DFT results

Al substituting for Zn (site 1 of 2) in Mg2ZnO3 (space group P3m1) (1 in 6) was studied in revPBE, where its calculated maximum gap around the Fermi energy equals 1.903 eV and its calculated E_gap (HOMO-LUMO) equals 0.000 eV.